Crystal  Symmetry  System  Method  γ_surf [J/m^2]
SrPtGe  Pnma  (101) surface  GGA-PBE  0.48
SrNi₂Si₂(001) surface  I4/mmm, no. 139  NM calculation  r2SCAN meta-GGA  1.14